DFT results

crystal & symmetry & case & theory & result \\
\hline
diamond cubic Si & Fd-3m & interstitial N, charge 0, spin 1/2, about Cs symmetry, nucleus: Si with 4 Si at 2.36 to 2.45 Å, 5.66 Å from the atom with the most spin & r²SCAN on HSE06 geometries & net spin on the atom (in its Voronoi cell) 0.063 electrons \\
4H-SiC & - & V_C–Si_C pair, 4H polytype, charge -1, spin 1/2, on the quasi-cubic site of C and the quasi-cubic site of C, about C1 symmetry, nucleus: Si with 3 C at 1.90 to 1.97 Å, with the most spin & HSE06 & net spin on the atom (in its Voronoi cell) 0.253 electrons; net s spin on the atom (in its PAW sphere) 0.043 electrons; net p spin on the atom (in its PAW sphere) 0.086 electrons; net d spin on the atom (in its PAW sphere) 0.002 electrons \\
monoclinic HfO2 & - & N_O–Mg_Hf pair, charge +2, spin 1/2, on the O site with 3 Hf at a mean 2.08 Å, about C1 symmetry, nucleus: Hf with 7 O at 2.07 to 2.26 Å, 3.31 Å from the atom with the most spin & PBEsol on HSE06 geometries & net spin on the atom (in its Voronoi cell) 0.011 electrons \\
beta-Si3N4 & - & point defect Ga_Si, charge 0, spin 1/2, about Cs symmetry, nucleus: Si with 4 N at 1.72 to 1.74 Å, 4.22 Å from the atom with the most spin, mean of 2 alike & r²SCAN on HSE06 geometries & net spin on the atom (in its Voronoi cell) 0.000 electrons \\